DFT results

crystal & functional & remark & result \\
\hline
a-SiO2–Y2O3–Al2O3 (55.1 mol% SiO2, 24.6 mol% Y2O3, 20.3 mol% Al2O3) & r2SCAN+rVV10 & a learned potential made the glass & density 3.620 g/cm3; E 104 GPa; mean number of nearest neighbours around a cation 4.99; mean bond length ⟨d⟩ 1.983 Å; formation energy per atom (E_form) -3.36 eV per atom \\
amorphous W67Y33 & DFT (r2SCAN) & a learned potential made the glass & density 11.92 g/cm3; average atomic coordination 12.4; mean bond length ⟨d⟩ 3.095 Å; formation energy per atom (E_form) 0.431 eV per atom \\
amorphous Co57B24Ta19 & DFT (r2SCAN) & a learned potential made the glass & density 10.90 g/cm3; average atomic coordination 11.9; mean bond length ⟨d⟩ 2.473 Å; formation energy per atom (E_form) -0.0842 eV per atom \\
amorphous Ta68Hf22Sc10 oxide & r2SCAN+rVV10 & a learned potential made the glass & density 7.888 g/cm3; E 116 GPa; mean number of nearest neighbours around a cation 5.96; mean bond length ⟨d⟩ 2.020 Å; formation energy per atom (E_form) -3.23 eV per atom \\
amorphous In59Sn18Zn18Ga5 oxide & r2SCAN+rVV10 & a learned potential made the glass & density 6.632 g/cm3; E 110 GPa; mean number of nearest neighbours around a cation 5.41; mean bond length ⟨d⟩ 2.109 Å; formation energy per atom (E_form) -1.76 eV per atom \\
amorphous Si74Al26 oxynitride with 37% N & r2SCAN+rVV10 & a learned potential made the glass & density 2.853 g/cm3; E 147 GPa; mean number of nearest neighbours around a cation 4.08; mean bond length ⟨d⟩ 1.721 Å; formation energy per atom (E_form) -2.24 eV per atom \\
a-Hf0.56Al0.3Y0.14O1.25N0.35 & r2SCAN+rVV10 & a learned potential made the glass & density 7.306 g/cm3; E 148 GPa; mean number of nearest neighbours around a cation 5.50; mean bond length ⟨d⟩ 2.074 Å; formation energy per atom (E_form) -3.12 eV per atom \\
a-As15Te85 (at.%) & a learned potential & - & density 5.740 g/cm3; number density 28.88 atoms/nm³; average coordination number Z 2.587 \\
a-Si0.74Y0.26O1.34N0.36 & a learned potential & - & density 3.251 g/cm3; number density 74.99 atoms/nm³; mean cation co-ordination number 4.622 \\
Fe69Si12P19 metallic glass (at.%) & DFT (r2SCAN) & a learned potential made the glass & density 6.768 g/cm3; average atomic coordination 11.8; mean bond length ⟨d⟩ 2.540 Å; formation energy per atom (E_form) -0.145 eV per atom \\
a-Hf0.47Sr0.33Al0.1Si0.1O0.99N0.42 & r2SCAN+rVV10 & a learned potential made the glass & density 6.574 g/cm3; E 95.1 GPa; mean number of nearest neighbours around a cation 5.48; mean bond length ⟨d⟩ 2.234 Å; formation energy per atom (E_form) -2.84 eV per atom \\
a-La0.8Zr0.2O1.29N0.21 & r2SCAN+rVV10 & a learned potential made the glass & density 6.026 g/cm3; E 80.9 GPa; mean number of nearest neighbours around a cation 6.07; mean bond length ⟨d⟩ 2.399 Å; formation energy per atom (E_form) -3.34 eV per atom \\
amorphous Sb45Ge15Te27Se13 & r2SCAN+rVV10 & a learned potential made the glass & density 5.705 g/cm3; E 26.6 GPa; average atomic coordination 2.87; mean bond length ⟨d⟩ 2.778 Å; formation energy per atom (E_form) 0.0205 eV per atom \\
a-Ge28As23Te14Se35 (at.%) & r2SCAN+rVV10 & a learned potential made the glass & density 4.805 g/cm3; E 25.3 GPa; average atomic coordination 2.80; mean bond length ⟨d⟩ 2.485 Å; formation energy per atom (E_form) -0.0535 eV per atom \\
a-HfO2–Al2O3 (79.5 mol% HfO2, 20.5 mol% Al2O3) & r2SCAN+rVV10 & a learned potential made the glass & density 7.755 g/cm3; E 155 GPa; mean number of nearest neighbours around a cation 5.84; mean bond length ⟨d⟩ 2.026 Å; formation energy per atom (E_form) -3.56 eV per atom \\
a-HfO2–La2O3–ZrO2 (56.6 mol% HfO2, 15.6 mol% La2O3, 27.7 mol% ZrO2) & r2SCAN+rVV10 & a learned potential made the glass & density 7.528 g/cm3; E 120 GPa; mean number of nearest neighbours around a cation 6.54; mean bond length ⟨d⟩ 2.228 Å; formation energy per atom (E_form) -3.74 eV per atom \\
amorphous Ge36As29Se35 & r2SCAN+rVV10 & a learned potential made the glass & density 4.768 g/cm3; E 31.2 GPa; average atomic coordination 3.01; mean bond length ⟨d⟩ 2.458 Å; formation energy per atom (E_form) -0.0485 eV per atom \\
a-Ta2O5–La2O3 (63 mol% Ta2O5, 37 mol% La2O3) & r2SCAN+rVV10 & a learned potential made the glass & density 7.388 g/cm3; E 86.2 GPa; mean number of nearest neighbours around a cation 6.44; mean bond length ⟨d⟩ 2.199 Å; formation energy per atom (E_form) -3.34 eV per atom \\
a-Hf0.53Al0.47O1.28N0.32 & r2SCAN+rVV10 & a learned potential made the glass & density 7.208 g/cm3; E 163 GPa; mean number of nearest neighbours around a cation 5.35; mean bond length ⟨d⟩ 2.006 Å; formation energy per atom (E_form) -3.07 eV per atom \\
a-Ge25Se8S67 (at.%) & r2SCAN+rVV10 & a learned potential made the glass & density 2.668 g/cm3; E 11.9 GPa; average atomic coordination 2.50; mean bond length ⟨d⟩ 2.219 Å; formation energy per atom (E_form) -0.191 eV per atom \\
a-Sb23Te22Se55 (at.%) & r2SCAN+rVV10 & a learned potential made the glass & density 5.280 g/cm3; E 19.5 GPa; mean bond length ⟨d⟩ 2.647 Å; formation energy per atom (E_form) -0.0593 eV per atom \\
amorphous In54Sn24Zn14Si8 oxide & r2SCAN+rVV10 & a learned potential made the glass & density 6.327 g/cm3; E 111 GPa; mean number of nearest neighbours around a cation 5.37; mean bond length ⟨d⟩ 2.085 Å; formation energy per atom (E_form) -1.86 eV per atom \\
amorphous Ge77Ba23 oxide & r2SCAN+rVV10 & a learned potential made the glass & density 4.550 g/cm3; E 56.2 GPa; mean number of nearest neighbours around a cation 5.15; mean bond length ⟨d⟩ 2.155 Å; formation energy per atom (E_form) -2.06 eV per atom \\
a-SiO2–MgO (61 mol% SiO2, 39 mol% MgO) & r2SCAN+rVV10 & a learned potential made the glass & density 2.616 g/cm3; E 79.8 GPa; mean number of nearest neighbours around a cation 4.26; mean bond length ⟨d⟩ 1.792 Å; formation energy per atom (E_form) -2.97 eV per atom \\
a-ZnO–GeO2–Al2O3–WO3 (73 mol% ZnO, 14.8 mol% GeO2, 5.8 mol% Al2O3, 6.3 mol% WO3) & r2SCAN+rVV10 & a learned potential made the glass & density 5.285 g/cm3; E 86.3 GPa; mean number of nearest neighbours around a cation 4.30; mean bond length ⟨d⟩ 1.925 Å; formation energy per atom (E_form) -1.87 eV per atom \\
Fe84B16 metallic glass (at.%) & DFT (r2SCAN) & a learned potential made the glass & density 7.413 g/cm3; average atomic coordination 12.3; mean bond length ⟨d⟩ 2.498 Å; formation energy per atom (E_form) 0.0520 eV per atom \\
a-HfO2–Al2O3–MgO (86.3 mol% HfO2, 5.3 mol% Al2O3, 8.4 mol% MgO) & r2SCAN+rVV10 & a learned potential made the glass & density 8.786 g/cm3; E 158 GPa; mean number of nearest neighbours around a cation 6.21; mean bond length ⟨d⟩ 2.079 Å; formation energy per atom (E_form) -3.64 eV per atom \\
a-As20Te42Se18S20 (at.%) & r2SCAN+rVV10 & a learned potential made the glass & density 4.657 g/cm3; E 15.7 GPa; average atomic coordination 2.30; mean bond length ⟨d⟩ 2.528 Å; formation energy per atom (E_form) 0.0453 eV per atom \\
amorphous Hf30Si30Ta24Al16 oxide & r2SCAN+rVV10 & a learned potential made the glass & density 5.912 g/cm3; E 102 GPa; mean number of nearest neighbours around a cation 5.11; mean bond length ⟨d⟩ 1.908 Å; formation energy per atom (E_form) -3.22 eV per atom \\
a-ZrO2–La2O3 (82.4 mol% ZrO2, 17.6 mol% La2O3) & r2SCAN+rVV10 & a learned potential made the glass & density 5.738 g/cm3; E 117 GPa; mean number of nearest neighbours around a cation 6.61; mean bond length ⟨d⟩ 2.246 Å; formation energy per atom (E_form) -3.71 eV per atom \\
a-ZrO2–Ta2O5 (74.2 mol% ZrO2, 25.8 mol% Ta2O5) & r2SCAN+rVV10 & a learned potential made the glass & density 6.640 g/cm3; E 124 GPa; mean number of nearest neighbours around a cation 6.31; mean bond length ⟨d⟩ 2.080 Å; formation energy per atom (E_form) -3.39 eV per atom \\
a-In2O3–MgO (56.2 mol% In2O3, 43.8 mol% MgO) & r2SCAN+rVV10 & a learned potential made the glass & density 6.060 g/cm3; E 112 GPa; mean number of nearest neighbours around a cation 5.36; mean bond length ⟨d⟩ 2.125 Å; formation energy per atom (E_form) -2.03 eV per atom \\